Simulation summary

[r2SCAN+SOC] Ca6SnSiNF (F-43m, cubic) (remark: doubtful: the cell and its end members may not have kept one structure): mixing energy relative to Ca6Sn2NF and Ca6Si2NF in the Fm-3m structure = 5.726 meV per atom